Simulation summary

| formula | symmetry | system | theory | remark | result |
|---|---|---|---|---|---|
| amorphous indium zinc oxide (1:1 In:Zn) with one O replaced by Cl | - | parent site O, CN = 4: Zn (1.93 Å), In (2.11, 2.13, 2.62 Å) | HSE06 | a learned potential made the glass; not checked against measurements; one site in one model; includes a lasting rearrangement of the glass | Fermi level, counted upwards from the conduction band minimum, at which the ion takes two electrons and parts into a neutral O vacancy and a distant ion (charge +1) 0.97 eV |
| Pd(111) surface carrying 5.1 adsorbed bromine atoms per nm², with no termination before adsorption | - | reaction Br(g) → Br(surface), lateral cell area of 0.79 nm² | RPBE//r2SCAN+rVV10 | r2SCAN+rVV10 missed its lab check; its electronic state is in doubt; r2SCAN+rVV10's magnetism here may be an artefact | mean reaction energy (from zero up to this coverage) -2.33 eV |
| In2O3 in the amorphous state | - | In atom (with a share of the trapped electrons; neighbours O at 2.14, 2.17 and 2.18 Å; H at 2.08 Å; nearest metal In at 2.85 Å; 1.69 Å from the defect) at an O vacancy holding one H (charge -1; as H on metal; the missing O was bonded to 3 In; nearest metals In at 1.7 Å, In at 1.9 Å, In at 2.2 Å, In at 3.3 Å and In at 3.7 Å) | LAK on r2SCAN geometries | such values missed their lab check, which had only other elements; a learned potential made the glass; the structure isn't a minimum in HSE06; it may ionize in a larger cell; metals trap two of the electrons, and in HSE06 such forms are almost never as stable as charge +1 | quadrupole coupling C_Q of ¹¹⁵In -260 MHz; field-gradient asymmetry η 0.17 |
| clean W(110) | - | reaction Cu(acac)2 → Cu(acac)* + acac* (dissociative adsorption), 1.13 nm² slab cell | r2SCAN+rVV10 | crowded by its periodic images; the saddle covers only a later part of the step | zero-point correction to the activation barrier (from the adsorbed state) -0.01 eV; zero-point correction to the transition-state energy (relative to the separated reactants) -0.13 eV |
| amorphous gallium zinc oxide with an atomic Ga:Zn ratio of 1:2 | - | Zn atom (bonded to 4 O at 1.87 to 2.09 Å) (the lower in coupling of 2 such), quenched sample no. 3, free of defects | r²SCAN | such values missed their lab check; a learned potential made the glass; the sign means little, as η is near 1 | quadrupole coupling C_Q of ⁶⁷Zn 20.9 MHz; field-gradient asymmetry η 0.92 |
| fluorinated w-ZnO(10-10) bearing 11.9 F per nm² | - | etch step *ZnF + *O + HF(g) + HF(g) → *ZnF-F + *O-H + HF(g), where F is shared with Zn and Zn (HF splitting its H-F bond over ZnF and O, with a second HF as the proton's relay), before the step the site Zn has bonds of 1.88, 1.93 and 1.99 (to O) and 2.05 Å (to F), 1.34 nm² slab cell | rev-vdW-DF2//r2SCAN+rVV10 | not checked against measurements; a barrierless path may exist; a higher saddle may lie on the way; the saddle covers only a later part of the step; the saddle may be that of another motion; the surface is metastable, as it has a lower form | activation barrier (from the start of the path) 0.02 eV; transition-state energy (relative to the separated reactants) -1.41 eV; overall barrier (largest rise from any state to a later one, desorption included) 0.69 eV |
| the reaction SiH3Cl* → SiH3* + Cl* on Si-terminated tetragonal MoSi2(112) precovered with 3.6 (Cp) per nm² | - | 1.65 nm² cell | harmonic transition-state theory on rev-vdW-DF2 | this method missed its lab check on clean surfaces' barriers; the layer rearranges into a higher form than its reference, and a lower one may exist; the barrier may be too high, as the path starts above the reactants' lowest state; the search may have missed a lower arrangement of the layer | log10 of the backward rate constant in s⁻¹ (300 °C, per site at unit coverages) -0.7 |
| indium gallium arsenide InGaAs2 | - | lattice Ga atom given an initial recoil energy, CuAu-type ordered zincblende, As_4 first-neighbour shell, 144 atoms, T = 0 K, direction about 3° from [-1-1-1] and 68° to the closest bond, passing 2.2 Å from the In atom 3.5 Å ahead, one MD run with a 7.57 eV recoil | HSE06 on r2SCAN geometries | not checked against measurements | potential energy over the perfect crystal's (at the trajectory's highest frame) 6.78 eV |
| amorphous InGaZnO_x (In/Ga/Zn molar ratio 3/2/1) | - | O atom (neighbours Ga at 1.82 Å (which has 4 O), In at 2.09 Å (6 O), In at 2.14 Å (6 O)), pristine, quenched model 4, 1 eV broadening, energies calibrated against the measured ZnO peak | r2SCAN with half a core hole | not checked against measurements; a learned potential made the glass | peak cross-section of the O K-edge absorption (1st of 2 peaks) 0.88 Mb; peak cross-section of the O K-edge absorption (2nd of 2 peaks) 1.22 Mb |
| β-Si3N4(10-10) with 4.5 NH2 and 4.5 NH per nm² | - | band of the Si-N stretch of NH2 bonded to Si (2 modes per cell) at the reacting site after the step N-H* + HfCl4 → N-HfCl3* + HCl, 1.3 nm² cell | GGA-PBEsol | such values missed their lab check in r2SCAN+rVV10; the product may have lower forms | harmonic wavenumber (intensity-weighted mean) 786 cm-1 |
| polar orthorhombic HfO2 | Pca2_1 | Sc-on-Hf substitution, charge 0, spin 1/2, about C1 symmetry, nucleus: O with 3 Hf at 2.04 to 2.16 Å, 2.74 Å from the atom with the most spin | HSE06 | a lower, rearranged state exists; the electron may be partly the host's own | net p spin on the atom (in its PAW sphere) 0.023 electrons |
| clean Mo(110) | - | band of the rock of CH3 bonded to C (mixed with the C-C stretch of CH3 bonded to C; the highest in wavenumber of 8 such; 2 modes per cell) at the reacting site after the step SiH3(NiPr2) → SiH3* + NiPr2*, lateral cell size 1.1 nm² | rev-vdW-DF2 | not checked against measurements; the product may have lower forms | infrared intensity (per cell, field normal to the surface) 5.8 km/mol |